Rh2RuCuTa8 (I4/mmm, #139) (lattice fixed to that of Zr8CuRuRh2) was studied in PBEsol, where its density of states within about 0.4 eV of the Fermi energy equals 1.151 states/eV per atom.
AuAg2MnS4 (I-42m, #121) was studied in WC, where its density of states within about 0.4 eV of the Fermi energy equals 0.426 states/eV per atom, its near-EF spin polarization equals 44.66 % and its largest on-site spin moment equals 2.022 Bohr magnetons.
B4Al2PSb5 (P3m1, #156) was studied in HSE06, where its density of states within about 0.4 eV of the Fermi energy equals 0.085 states/eV per atom.
Within MS-B86bl, GaAlY6CN (F-43m, #216) is found to have a density of states within about 0.4 eV of the Fermi energy of 0.299 states/eV per atom and a ΔE_mix vs. Fm-3m Y6AlGaN2 and Fm-3m Y6AlGaC2 of -11.43 meV per atom.
Within vdW-DF-cx, ordered Y2Hf0.5Zr0.5Zn3 (C2/m, #12) is found to have a density of states within about 0.4 eV of the Fermi energy of 0.902 states/eV per atom.
Within r2SCAN, AlGa3NSbAs2 (Pm, #6) is found to have a density of states within about 0.4 eV of the Fermi energy of 0.087 states/eV per atom, a Γ-point frequency of the computational cell's topmost phonon branch of 527.7 cm-1 and a ΔE_mix vs. Pm Ga3AlNAs3 and Pm Ga3AlNSb3 of 25.43 meV per atom.
PtLuP (Amm2, #38) was studied in r2SCAN+SOC, where its density of states within about 0.4 eV of the Fermi energy equals 0.335 states/eV per atom.
Pd4S (P-421c, #114) was studied in HSE06, where its density of states within about 0.4 eV of the Fermi energy equals 0.375 states/eV per atom.
AlRh3 (P4/mbm, #127) was studied in WC+SOC, where its density of states within about 0.4 eV of the Fermi energy equals 0.860 states/eV per atom.
Within LDA, GaB3AsBi3 (Cm) is found to have a density of states within about 0.4 eV of the Fermi energy of 0.051 states/eV per atom.
CrNiSe2 (P-31m) (on the lattice of TiCrSe2) was studied in r2SCAN, where its density of states within about 0.4 eV of the Fermi energy equals 0.650 states/eV per atom, its near-EF spin polarization equals -14.94 % and its largest on-site spin moment equals 3.706 Bohr magnetons.
Pt2SiGe3 (Pm) was studied in vdW-DF3-opt2, where its density of states within about 0.4 eV of the Fermi energy equals 0.376 states/eV per atom and its ΔE_mix vs. Pnnm PtGe2 and Pnnm PtSi2 equals 0.565 meV per atom.
NiPtRuW (Pmmm, #47) was studied in r2SCAN-L, where its density of states within about 0.4 eV of the Fermi energy equals 0.854 states/eV per atom.
Within r2SCAN, MgCd5Pt4Au2 (I4/mmm) is found to have a density of states within about 0.4 eV of the Fermi energy of 0.263 states/eV per atom, a Γ-point frequency of the computational cell's topmost phonon branch of 263.2 cm-1 and a ΔE_mix vs. P4/mmm Mg3Pt2Au and P4/mmm Cd3Pt2Au of -4.986 meV per atom.
Within r2SCAN+D3(BJ), GaY2Si2 (C2/m, #12) is found to have a density of states within about 0.4 eV of the Fermi energy of 0.426 states/eV per atom.
Within PBEsol, MoHfSi4C6 (Pmm2, #25) is found to have a density of states within about 0.4 eV of the Fermi energy of 0.182 states/eV per atom, a VRH shear modulus G of 72.91 GPa, a VRH Young's modulus of 196.1 GPa, a Poisson's ratio (Hill) of 0.344, a polycrystalline longitudinal elastic wave velocity vl of 7.469 km s⁻¹ and an isotropic aggregate VS of 3.639 km s⁻¹.
Within SCAN, SnGe9 (Imm2) is found to have a density of states within about 0.4 eV of the Fermi energy of 0.038 states/eV per atom.
Hf6CNO (P312) was studied in HSE06, where its density of states within about 0.4 eV of the Fermi energy equals 0.512 states/eV per atom, its Γ-point frequency of the computational cell's topmost phonon branch equals 618.5 cm-1 and its ΔE_mix vs. P-31m Hf6N2O and P-31m Hf6C2O equals -0.390 meV per atom.
Within PBEsol, GaMn2Ta (P4/mmm, #123) is found to have a density of states within about 0.4 eV of the Fermi energy of 0.704 states/eV per atom, a near-EF spin polarization of -59.01 % and a largest on-site spin moment of 1.244 Bohr magnetons.
Within vdW-DF3-opt2, ordered Sn0.125Ge0.875 (I-42m, #121) is found to have a density of states within about 0.4 eV of the Fermi energy of 0.447 states/eV per atom.
Within MS-PBEl, TiB (P21/m, #11) is found to have a density of states within about 0.4 eV of the Fermi energy of 0.527 states/eV per atom.
Zr2HfSc9 (Immm, #71) was studied in r2SCAN+SOC, where its density of states within about 0.4 eV of the Fermi energy equals 1.488 states/eV per atom.
Au2BeGeO4 (I-4, #82) was studied in LDA, where its density of states within about 0.4 eV of the Fermi energy equals 0.513 states/eV per atom.
Within r2SCAN+SOC, Ba2PtZnSb2 (Amm2) is found to have a density of states within about 0.4 eV of the Fermi energy of 0.473 states/eV per atom.
Sn3Ir3Ru3In2Mg (Imm2, #44) was studied in PBEsol, where its density of states within about 0.4 eV of the Fermi energy equals 0.332 states/eV per atom, its VRH shear modulus G equals 84.60 GPa, its VRH Young's modulus equals 221.6 GPa, its Γ-point frequency of the computational cell's topmost phonon branch equals 286.8 cm-1, its ΔE_mix vs. F-43m MgRuIrSn and F-43m InRuIrSn equals -22.10 meV per atom and its Poisson's ratio (Hill) equals 0.309.
Within r2SCAN, ZnN (F-43m, #216) is found to have a density of states within about 0.4 eV of the Fermi energy of 0.704 states/eV per atom.
PtZn3 (P4/mmm) was studied in PBEsol, where its density of states within about 0.4 eV of the Fermi energy equals 0.277 states/eV per atom and its Γ-point frequency of the computational cell's topmost phonon branch equals 190.7 cm-1.
HfCu3S4 (P-43m) was studied in HSE06, where its density of states within about 0.4 eV of the Fermi energy equals 0.682 states/eV per atom.
Within r2SCAN, Cd6STe5 (C2/m, #12) is found to have a density of states within about 0.4 eV of the Fermi energy of 0.322 states/eV per atom.
Cu2AuPtPd (Cm, #8) was studied in BEEF-vdW, where its density of states within about 0.4 eV of the Fermi energy equals 0.548 states/eV per atom and its ΔE_mix vs. C2/m Pd2AuCu2 and C2/m Pt2AuCu2 equals -0.960 meV per atom.
In2TaF8 (C2/m, #12) was studied in HSE06, where its density of states within about 0.4 eV of the Fermi energy equals 0.043 states/eV per atom.
Within r2SCAN, TaN (P63/mmc, #194) is found to have a density of states within about 0.4 eV of the Fermi energy of 0.163 states/eV per atom and a Γ-point frequency of the computational cell's topmost phonon branch of 682.9 cm-1.